First-principles data

According to HSE06 ΔSCF on r²SCAN geometries, the yttrium–nitrogen complex (YHf–NO) in HZO (space group Pc) (polar orthorhombic phase, Hf and Zr in alternate (001) planes, charge 0, on the O site with 2 Zr at 2.04 to 2.16 Å and 1 Hf at 2.13 Å, atom: N with 1 O at 1.54 Å, 2 Zr at 2.14 to 2.15 Å, 1 Y at 2.40 Å and 1 Hf at 2.84 Å, part of the defect) (remark: such values missed their lab check) has a N 1s BE shift referenced to the nitrogen-on-oxygen defect with charge -1 of 2.46 eV.
At the HSE06 ΔSCF on r²SCAN+rVV10 geometries level, an N atom (bonded to 3 C and Al) of intact adsorbed AlH3(NEtMe2) on hydroxylated α-Al2O3(0001) slab carrying 15.3 bridging OH groups per square nanometer of surface (θ = 0.73 nm⁻²) (remark: not checked against measurements) shows a core-level N 1s binding-energy shift (relative to N bonded to 3 C and Al in gaseous AlH3(NEtMe2)) of -1.64 eV.
According to r²SCAN ΔSCF on HSE06 geometries, an N atom (bonded to 1 H at 1.02 Å and 3 Ga at 1.93 to 1.95 Å; bonded to the added H; 0.9 Å into the GaN from the interface at the N face (000-1) of GaN) at interstitial H (charge +1; 0.2 Å into the amorphous Si3N4 from the interface at the N face (000-1) of GaN) in a stack of Si3N4 on polar GaN surfaces (remark: atoms' shifts narrowly missed their lab check; one small model of the interface) has an EB(N 1s) − ⟨EB⟩(N 1s inside defect-free GaN) of 1.48 eV.
According to r²SCAN ΔSCF on r²SCAN+rVV10 geometries, an N atom (bonded to H and 2 Si, and to Ge of the surface) of intact adsorbed SiMe3(NHSiMe3) on Ge(100)-p(2×2) (clean, buckled dimers) (θ = 0.78 nm⁻²) (remark: not checked against measurements) has a N 1s binding energy shift referenced to N bonded to H and 2 Si in gaseous SiMe3(NHSiMe3) of 0.68 eV, an initial-state part of the N 1s shift (relative to N bonded to H and 2 Si in gaseous SiMe3(NHSiMe3)) of 2.92 eV and a final-state (screening) part of the N 1s shift (relative to N bonded to H and 2 Si in gaseous SiMe3(NHSiMe3)) of -2.24 eV.
According to PBEsol ΔSCF on r²SCAN+rVV10 geometries, an N atom (in C2H6NZr; bonded to 2 C and Zr) of the adsorbed product of the step O-H* + (O)2Zr(NMe2)2* → (O)3Zr(NMe2)* + HNMe2 (earlier: Zr(NMe2)4 binds at O-H and loses NMe2 as HNMe2, then the grafted group loses NMe2 as HNMe2 to another O-H) on amorphous SiO2 with 4.1 OH per nm² (coverage 0.69 per nm²) (remark: not checked against measurements; one small patch, and a learned potential made the glass; the surface is metastable, as it has a lower form; the product may have lower forms) has a N 1s binding energy shift with respect to N bound to 2 C and one Zr in gas-phase TDMAZr of 1.04 eV.
According to HSE06 ΔSCF on r²SCAN geometries, the fluorine–beryllium complex (FN–BeGa) in gallium nitride (charge +1, atom: N with 1 Be at 1.70 Å and 3 Ga at 1.95 to 1.97 Å, 1.7 Å from the defect) (remark: such values missed their lab check) has a N 1s core-electron binding energy shift (ΔCEBE) relative to the pristine lattice of 0.11 eV.
At the PBEsol ΔSCF on r²SCAN+rVV10 geometries level, an N atom (in C16H40N4Ta, which has no bond to the surface; bonded to C and Ta) of reacted Ta(NtBu)(NEt2)3 (turned into C16H40N4Ta (with H from the slab, with no bond to the surface)) on H/Ru(0001) (1 ML, fcc hollow) (θ = 0.63 nm⁻²) (remark: not checked against measurements; other products may be lower; the hole is probably overscreened in this small cell; a charge-transfer final state, so the main line may lie higher) shows a core-level N 1s binding-energy shift (relative to N bonded to C and Ta in gaseous Ta(NtBu)(NEt2)3, after adding the adsorbate-free surface's work function) of 1.32 eV.
According to r²SCAN ΔSCF on r²SCAN+rVV10 geometries, an N atom (in C8H24N4Ta; bonded to 2 C and Ta; accepting an H bond from N; one of 4 alike) of the adsorbed product of the step N-H* + Ta(NMe2)5 → N-Ta(NMe2)4* + HNMe2 on β-Si3N4(0001) with 6.0 NH2 and 6.0 NH per nm² (coverage 0.67 per nm²) (remark: not checked against measurements; the product may have lower forms) has a N 1s BE shift, ref. N bonded to 2 C and Ta in gaseous Ta(NMe2)5, averaged over 5 such atoms of -1.25 eV, a ΔEIS(N 1s) relative to N bonded to 2 C and Ta in gaseous Ta(NMe2)5, averaged over 5 such atoms of -0.40 eV and a final-state contribution to the N 1s core-level shift vs. N bonded to 2 C and Ta in gas-phase Ta(NMe2)5, averaged over 5 such atoms of -0.85 eV.